Computed values

r²SCAN on PBEsol geometries run on Co2Si (Pnma, No. 62), randomly distributed Co vacancies, 3.1 per 100 lattice sites, or 5% of the Co sites, begun with parallel moments (remark: any ferromagnetism of this host is weak, and may not be real; this functional tends to overestimate metals' moments) finished: average local moment magnitude = 0.51 μB, largest local magnetic moment magnitude = 1.13 μB